Computed values

Sn substituting for Bi (site 2 of 2) in Ag2Bi2O2SSe (space group P4mm) (1 in 8) was studied in vdW-DF2 (remark: doubtful: it includes the strain energy of another functional's geometry), where its substitution energy equals 0.31 eV.

Within r2SCAN, a Ga substitutional on Sn in ordered HfSn₀.₅Ge₀.₅O₄ (space group Pm, monoclinic) (substituted fraction x = 1/4) is found to have a substitution energy of 1.64 eV.

A B substitutional on Cu in MgCu₂SiSe₄ (space group Pmn2₁, orthorhombic) (substituted fraction x = 1/8) was studied in r2SCAN+SOC (remark: doubtful: it includes the strain energy of another functional's geometry), where its substitution energy equals 3.37 eV.

Within r2SCAN+SOC, Na substituting for Ca in Ca2Pd3AuAl4 (space group P-4m2) (1 in 8) (remark: doubtful: it includes the strain energy of another functional's geometry) is found to have a substitution energy of 1.39 eV.